- trigonal YAgP2S6 (No. 163): r²SCAN+rVV10 vib. free energy (50 K) 45 meV per atom, vib. free energy (100 K) 40 meV per atom, vib. free energy (200 K) 23 meV per atom, vib. free energy (298 K) -5 meV per atom, vib. free energy (600 K) -128 meV per atom, vib. free energy (1000 K) -348 meV per atom
- orthorhombic InWO4 (No. 65): r²SCAN+U vib. free energy (50 K) 68 meV per atom, vib. free energy (100 K) 67 meV per atom, vib. free energy (200 K) 58 meV per atom, vib. free energy (298 K) 42 meV per atom, vib. free energy (600 K) -44 meV per atom, vib. free energy (1000 K) -212 meV per atom
- trigonal Ba2Zn2Ga2Cr7Sn2O22 (No. 164): r²SCAN+U vib. free energy (50 K) 70 meV per atom, vib. free energy (100 K) 69 meV per atom, vib. free energy (200 K) 61 meV per atom, vib. free energy (298 K) 46 meV per atom, vib. free energy (600 K) -34 meV per atom, vib. free energy (1000 K) -195 meV per atom
- L21 Co2NbSn: r2SCAN vib. free energy (50 K) 32 meV per atom, vib. free energy (100 K) 29 meV per atom, vib. free energy (200 K) 12 meV per atom, vib. free energy (298 K) -15 meV per atom, vib. free energy (600 K) -143 meV per atom, vib. free energy (1000 K) -371 meV per atom
- cubic Ag3(SO4)F (No. 215): r2SCAN vib. free energy (50 K) 60 meV per atom, vib. free energy (100 K) 55 meV per atom, vib. free energy (200 K) 34 meV per atom, vib. free energy (298 K) 5 meV per atom, vib. free energy (600 K) -120 meV per atom, vib. free energy (1000 K) -341 meV per atom
- barringerite (diiron phosphide): r2SCAN vib. free energy (50 K) 47 meV per atom, vib. free energy (100 K) 45 meV per atom, vib. free energy (200 K) 34 meV per atom, vib. free energy (298 K) 14 meV per atom, vib. free energy (600 K) -88 meV per atom, vib. free energy (1000 K) -282 meV per atom
- CsAuO (I4/mmm): r²SCAN+rVV10 vib. free energy (50 K) 34 meV per atom, vib. free energy (100 K) 26 meV per atom, vib. free energy (200 K) -1 meV per atom, vib. free energy (298 K) -38 meV per atom, vib. free energy (600 K) -192 meV per atom, vib. free energy (1000 K) -455 meV per atom
- defect chalcopyrite zinc aluminum telluride: r²SCAN+rVV10 vib. free energy (50 K) 29 meV per atom, vib. free energy (100 K) 23 meV per atom, vib. free energy (200 K) 0.0 meV per atom, vib. free energy (298 K) -35 meV per atom, vib. free energy (600 K) -182 meV per atom, vib. free energy (1000 K) -437 meV per atom
- tetragonal YBi2Cu2O4Se2 (No. 139): r²SCAN+rVV10 vib. free energy (50 K) 42 meV per atom, vib. free energy (100 K) 38 meV per atom, vib. free energy (200 K) 21 meV per atom, vib. free energy (298 K) -5 meV per atom, vib. free energy (600 K) -126 meV per atom, vib. free energy (1000 K) -346 meV per atom
- tetragonal CsMnAs (No. 129): r²SCAN+rVV10 vib. free energy (50 K) 22 meV per atom, vib. free energy (100 K) 15 meV per atom, vib. free energy (200 K) -11 meV per atom, vib. free energy (298 K) -49 meV per atom, vib. free energy (600 K) -208 meV per atom, vib. free energy (1000 K) -480 meV per atom
- tetragonal Nb2NiRuSn2 (No. 122): r2SCAN vib. free energy (50 K) 33 meV per atom, vib. free energy (100 K) 30 meV per atom, vib. free energy (200 K) 14 meV per atom, vib. free energy (298 K) -13 meV per atom, vib. free energy (600 K) -139 meV per atom, vib. free energy (1000 K) -365 meV per atom
- 2H delafossite copper aluminum dioxide: r2SCAN vib. free energy (50 K) 78 meV per atom, vib. free energy (100 K) 77 meV per atom, vib. free energy (200 K) 70 meV per atom, vib. free energy (298 K) 56 meV per atom, vib. free energy (600 K) -18 meV per atom, vib. free energy (1000 K) -171 meV per atom
- monoclinic HgZnS2 (No. 8): r2SCAN vib. free energy (50 K) 31 meV per atom, vib. free energy (100 K) 25 meV per atom, vib. free energy (200 K) 2 meV per atom, vib. free energy (298 K) -31 meV per atom, vib. free energy (600 K) -176 meV per atom, vib. free energy (1000 K) -427 meV per atom
- Rb2SnO2 (P212121): r2SCAN vib. free energy (50 K) 35 meV per atom, vib. free energy (100 K) 29 meV per atom, vib. free energy (200 K) 6 meV per atom, vib. free energy (298 K) -28 meV per atom, vib. free energy (600 K) -171 meV per atom, vib. free energy (1000 K) -420 meV per atom
- orthorhombic BT2 (No. 62): r2SCAN vib. free energy (50 K) 66 meV per atom, vib. free energy (100 K) 65 meV per atom, vib. free energy (200 K) 55 meV per atom, vib. free energy (298 K) 38 meV per atom, vib. free energy (600 K) -50 meV per atom, vib. free energy (1000 K) -223 meV per atom
- tetragonal Sr2TiRuO6 (No. 87): r2SCAN vib. free energy (50 K) 59 meV per atom, vib. free energy (100 K) 57 meV per atom, vib. free energy (200 K) 47 meV per atom, vib. free energy (298 K) 29 meV per atom, vib. free energy (600 K) -65 meV per atom, vib. free energy (1000 K) -246 meV per atom